| Compound | Symmetry | Case | Theory | Remark | Result |
|---|---|---|---|---|---|
| AlZn₂Pt₄La | R3̄m, #166 | - | DFT (r2SCAN) | - | near-Fermi-level density of states (DOS, window half-width ≈ 0.4 eV) 0.413 states/eV per atom |
| AgFeSc₂ (110) | P4/mmm, #123 | 8.8 Å thick film | WC | doubtful | work function 3.32 eV |